DFT results

compound	space group	case	functional	electron affinity [eV]
InAlN2	Pna2_1	(0 1 0) surface, slab thickness = 10.0 Å	r²SCAN	4.02